Computed values

Formula; Space group; System; Functional; Remark; Result
Bi2Sb2S3Te3; Pm; sheet, 2 layers; HSE06+D3(BJ); -; calculated smallest direct gap 0.993 eV
tetragonal MnRh2Al3; P4/mmm, no. 123; (101) surface, slab thickness = 11.2 Å; PET-OMat-S (machine-learned potential); -; surface energy 2.14 J/m²
orthorhombic AgCu4Al3; Pmma, no. 51; Cd dopant on an Ag site (CdAg), site fraction 1/4; PBEsol; -; substitution energy 0.39 eV
tetragonal BaZn2Bi2; I4/mmm, no. 139; neutral Ba interstitial (Ba_i), periodic cell with 25 atoms; optPBE-vdW; -; density of states within about 0.4 eV of the Fermi level 0.359 states/eV per atom
Sr2LaFe3O9; P-3m1; Ru substituting for Fe (site 1 of 2), 1 in 9; HSE06; -; "net spin moment of the cell 39 μB; largest spin moment on one atom 3.888 μB"
orthorhombic LaPd2Zn2; Fmmm, no. 69; -; BEEF-vdW; -; density of states within about 0.4 eV of the Fermi level 0.521 states/eV per atom
tetragonal InAlBi2; I-42d, no. 122; (110) surface, slab thickness = 9.3 Å; HSE06; -; calculated band gap 0.90 eV
trigonal V3CoNi2Si3; P3m1, no. 156; (11-20) surface, slab thickness = 3.7 Å; PBEsol; -; surface energy 2.05 J/m²
rhombohedral Ti3Ta2Al2C3; R3m, no. 160; -; PBEsol; -; density of states within about 0.4 eV of the Fermi level 0.339 states/eV per atom
trigonal In2Ga5AlP8; P3m1, no. 156; neutral Ga vacancy (VGa) (site 4 of 5), periodic cell with 48 atoms; r²SCAN; doubtful; calculated widest gap near the Fermi level 0.827 eV
monoclinic LaNb2Ni9; C2/m, no. 12; -; HSE12s; -; density of states within about 0.4 eV of the Fermi level 0.743 states/eV per atom
tetragonal CrCo4Ga3; P4/mmm, no. 123; -; v2-sregTM; doubtful: the average over energy may be far from the value at the Fermi level itself, and can even change the other way; spin polarisation near the Fermi level 52.70 %
cubic IrBiSe; P2_13, no. 198; -; HSE06; -; calculated smallest direct gap 1.644 eV
tetragonal Fe4PtNi3; P4/mmm, no. 123; neutral Ni vacancy (VNi) (site 2 of 3), periodic cell with 32 atoms; BEEF-vdW; -; "density of states within about 0.4 eV of the Fermi level 0.784 states/eV per atom; spin polarisation near the Fermi level -52.51 %; net spin moment of the cell 52.6 μB; largest spin moment on one atom 2.781 μB"
Y2Sc4InN7; C2/m; neutral Sc vacancy (site 1 of 2), 42-atom cell; BEEF-vdW; doubtful: the moment doesn't fit the electron count, so bands are partly filled on this k-mesh; "calculated widest gap near the Fermi level 0.990 eV; calculated gap between filled and empty levels 0.000 eV"
orthorhombic PdAg5; Cmmm, no. 65; Ni dopant on a Pd site (NiPd), site fraction 1/6; r²SCAN; -; "lattice constant a 4.118 Å; lattice constant b 11.93 Å; lattice constant c 4.080 Å; mean distance from the doped site to its 12 nearest neighbours 2.827 Å; change in volume per atom -0.685 %"